CuNiF4 (Pc)
functional: r2SCAN+U
quadrupole coupling size (Ni): 0.898 MHz
highest NQR line (Ni): 0.486 MHz

Mg8Ga2Ge (C2/m)
functional: DFT (r2SCAN)
quadrupole coupling size (Ge): 20.9 MHz
highest NQR line (Ge): 3.29 MHz

C11H7ClN4O (P-1)
functional: r2SCAN+rVV10
quadrupole coupling size (Cl): 68.5 MHz
highest NQR line (Cl): 34.4 MHz

NaLi2RuH5 (Immm)
functional: DFT (r2SCAN)
quadrupole coupling size (Li): 0.072 MHz
highest NQR line (Li): 0.036 MHz
field gradient Vzz (Ru): 14.2 ×10²¹ V/m²
field gradient's asymmetry (Ru): 0.48
quadrupole coupling size (Ru): 158 MHz
highest NQR line (Ru): 45.5 MHz

ScNi3Ge2 (P6/mmm)
functional: DFT (r2SCAN)
quadrupole coupling size (Ni): 6.25 MHz
highest NQR line (Ni): 3.15 MHz
field gradient Vzz (Ge): -11.6 ×10²¹ V/m²
field gradient's asymmetry (Ge): 0.00
quadrupole coupling size (Ge): 55.0 MHz
highest NQR line (Ge): 9.17 MHz

KBeAsO4 (I-4)
functional: DFT (r2SCAN)
quadrupole coupling size (Be): 0.101 MHz
highest NQR line (Be): 0.050 MHz
field gradient Vzz (As): 0.154 ×10²¹ V/m²
field gradient's asymmetry (As): 0.00
quadrupole coupling size (As): 1.15 MHz
highest NQR line (As): 0.577 MHz

C11H12ClNO3 (P-1)
functional: r2SCAN+rVV10
quadrupole coupling size (Cl): 64.9 MHz
highest NQR line (Cl): 32.5 MHz

Ba2CoN2 (I4/mmm)
functional: DFT (r2SCAN)
quadrupole coupling size (Co): 264 MHz
highest NQR line (Co): 56.5 MHz
field gradient Vzz (N): -2.54 ×10²¹ V/m²
field gradient's asymmetry (N): 0.02
quadrupole coupling size (N): 1.26 MHz
highest NQR line (N): 0.949 MHz

VOF3 (vanadium oxytrifluoride) (P212121)
functional: r2SCAN+rVV10
quadrupole coupling size (O): 1.54 MHz
highest NQR line (O): 0.428 MHz

EuHCl (P4/nmm)
functional: DFT (r2SCAN)
quadrupole coupling size (H): 0.0011 MHz
highest NQR line (H): 0.0008 MHz
field gradient Vzz (Cl): -1.12 ×10²¹ V/m²
field gradient's asymmetry (Cl): 0.00
quadrupole coupling size (Cl): 2.21 MHz
highest NQR line (Cl): 1.11 MHz

GdNiCuSi2 (I-4m2)
functional: DFT (r2SCAN)
quadrupole coupling size (Ni): 1.14 MHz
highest NQR line (Ni): 0.571 MHz
field gradient Vzz (Cu): 0.07 ×10²¹ V/m²
field gradient's asymmetry (Cu): 0.00
quadrupole coupling size (Cu): 0.373 MHz
highest NQR line (Cu): 0.186 MHz

Ag8GaAl2 (C2/m)
functional: DFT (r2SCAN)
quadrupole coupling size (Al): 2.20 MHz
highest NQR line (Al): 0.652 MHz